Computed values

Formula; Symmetry; Theory; CIE 1976 lightness; Redness (a*); b* value; Colour coordinate C* (CIELAB)
orthorhombic HfZrCuSi4; Cmcm, orthorhombic; r²SCAN; 78; 1; 1; 1
MnFe6P4; P-6m2; r²SCAN; 77; 0.00; 3; 3
tetragonal BaPd4Zn8; I4/mmm, tetragonal; r²SCAN; 85; -3; 13; 13
LaCuAl; P-62m; r²SCAN; 81; -1; 2; 3
YCuPO; P4/nmm; r²SCAN; 55; -6; 3; 7
Ru2Ir3; C2/c; r²SCAN; 85; -2; -4; 5
tetragonal Ti5CrFe4; P4/mmm, tetragonal; r²SCAN; 80; 1; -1; 1
tetragonal Pd9Si2Sb; P4/mmm, tetragonal; r²SCAN; 84; -1; 1; 1